Q: What does r2SCAN meta-GGA give for BaAu₁₀In [Pmmm, #47]?
A: The ε2^inter(3 eV) is 9.6 and the ε2^inter(5 eV) is 5.0.